Calculated properties

* 4H-silicon carbide, complex formed by a vacant C site and Al incorporated on the Si sublattice (Va_C–Al_Si), charge-state-specific ground-state geometry: r2SCAN (remark: its two charges lie on unlike sites or axes; not checked against measurements) (+/0) level relative to the valence band maximum 1.59 eV, pressure coefficient of the energy separation from the VBM up to the (+1/0) level -4 meV/GPa, pressure coefficient of EC − ε(+1/0) 6 meV/GPa
* gaseous Sn(hmds), name: (bis(trimethylsilyl)amido)tin: binary-encounter-Bethe (BEB) theory on G0W0 levels//ωB97X-D3(BJ) (remark: this method missed its lab check) peak total electron-impact ionisation cross-section 33.7 Å²
* the reaction Ru(CH3)Cp(CO)2* + H* → RuCp(CO)2* + CH4* on Ru(0001) precovered with 10.1 H per nm², 1.59 nm² cell: harmonic transition-state theory on optB88-vdW//rev-vdW-DF2 (remark: the same calculation in rev-vdW-DF2 missed its lab check on clean surfaces' barriers; the search may have missed a lower arrangement of the layer; may be too fast, as any rise to the separated fragments isn't counted) log10 k_fwd (s⁻¹ per site, unit coverages) at 200 °C 2.5, log10 k_fwd (s⁻¹ per site, unit coverages) at 300 °C 4.5, log10 k_fwd (s⁻¹ per site, unit coverages) at 400 °C 6.0
* monoclinic HfO2(010) between W(110) electrodes with 5.6 more O per nm², Hf atom (bonded to 6 O at 2.01 to 2.74 Å and 1 W at 3.22 Å; 2.0 Å from the defect's centre; 2.6 Å into the monoclinic HfO2(010) from the electrode's outer plane) at an O vacancy (1.9 Å into the monoclinic HfO2(010) from the electrode's outer plane) in a stack: PBEsol ΔSCF on r2SCAN geometries (remark: atoms' shifts narrowly missed their lab check; one small model of the interface; a final state screened by an electron from the metal, up to 1 eV under the poorly screened one; the oxide's binding energies are probably too high) Fermi-referenced Hf 4f binding energy of the solid minus the vacuum-referenced value for HfF₄ gas -9.14 eV
* amorphous In-Ga-Zn-O (In:Ga:Zn = 1:2:1), O atom (bonded to 1 In, 1 Ga and 1 Zn at 1.82 to 2.07 Å), quenched sample no. 5, free of defects: LAK on r2SCAN geometries (remark: such values missed their lab check; a learned potential made the glass) ¹⁷O quadrupolar coupling constant C_Q 5.50 MHz
* amorphous In-Ga oxide (In:Ga = 1:5), O atom (bonded to 1 In and 2 Ga; 3.79 Å from the defect) at an O vacancy (charge 0; the missing O was bonded to 1 In and 2 Ga; nearest metals In at 1.4 Å, Ga at 1.5 Å, Ga at 2.5 Å, In at 3.4 Å and Ga at 3.6 Å): LAK on r2SCAN geometries (remark: such values missed their lab check; a learned potential made the glass) ¹⁷O quadrupolar coupling constant C_Q 4.58 MHz
* gas-phase DEA of Nb(tBu)Cl₄ yielding NbCl₄⁻ and a neutral tBu radical: r2SCAN-D4//ωB97X-D3(BJ) (remark: not checked against measurements) Eth (thermochemical, 0 K) -1.31 eV
* amorphous Ga-Zn oxide (Ga:Zn = 1:2), O atom (of a hydroxyl; neighbours Ga at 1.90 Å (which has 4 O), Zn at 2.04 Å (4 O), Zn at 2.26 Å (5 O); H at 1.011 Å; 1.01 Å from the defect) at interstitial H (charge +1; as a hydroxyl; nearest metals Zn at 2.3 Å, Zn at 2.5 Å, Ga at 2.6 Å, Zn at 2.8 Å and Zn at 2.9 Å): r2SCAN ΔSCF (remark: a learned potential made the glass; without the cell's charged background, about 0.2 eV higher per unit of positive charge) O 1s BE shift vs. mean O BE of the defect-free film 1.08 eV
* amorphous indium-gallium oxide (3:1 In:Ga), In atom (bonded to 5 O; 3.40 Å from the defect) at an O vacancy holding two H (charge +2; as one H on metal and a hydroxyl; the missing O was bonded to 3 In and 1 Ga; nearest metals In at 2.1 Å, Ga at 2.2 Å, In at 2.2 Å, In at 2.5 Å and In at 3.4 Å): HSE06 on r2SCAN geometries (remark: such values missed their lab check, which had only other elements; a learned potential made the glass) ¹¹⁵In NQCC (C_Q) 299 MHz
* the reaction SiHCl3* → SiHCl2* + Cl* on Si-terminated NbSi2(10-12) precovered with 7.8 CH3 per nm², 1.53 nm² cell: harmonic transition-state theory on rev-vdW-DF2 (remark: this method missed its lab check on clean surfaces' barriers; the barrier may be too high, as the path starts above the reactants' lowest state; the surface itself rearranges; the layer rearranges into a higher form than its reference, and a lower one may exist; may include a further rebuilding of the surface; the barrier may be too low, as DFT didn't follow the whole path) log10 of the reactive sticking probability at 300 °C, assuming no blocking by the layer -22.1
* transition state in the aqueous cleavage of the Si-Si bond of SiH3-SiH3 (a cluster model of silicon) by HF, no further explicit waters, etchant at 1 mol/L, direct path with no adduct; at this point: Si-F forms, Si-Si breaks and H transfer: ωB97M-V/SMD//B3LYP-D4 Wiberg bond order (WBO) of the silicon–silicon bond to the leaving group 0.43, IAO charge on the central Si atom 0.74 e, charge of the departing Si atom in the intrinsic atomic orbital basis 0.58 e, Wiberg bond index (WBI) for the incipient Si–F bond 0.13
* clean Si₀.₅Ge₀.₅(001)-2×1 slab, band of the antisymmetric C-H stretch of CH3 bonded to Si (2 modes per cell) at the reacting site after the step SiH3CH3(g) → SiH2CH3* + H* (at the two atoms of one dimer (bare Si and bare Si)), 2.5 nm² surface cell: r2SCAN+rVV10 (remark: the product may have lower forms) harmonic vibrational frequency of the band's lowest mode 3102 cm⁻¹, upper end of the band's harmonic frequency range 3109 cm⁻¹